First-principles data

IrCuC4 (iridium copper carbide) in Cmmm was studied in DFT-r2SCAN, where its mean density of states in a window of roughly ±0.2 eV centred on E_F equals 0.458 states/eV per atom.
Rb2WBr2I4 in I4/mmm was studied in DFT-PBEsol, where its ΔH_f equals -0.96 eV atom⁻¹.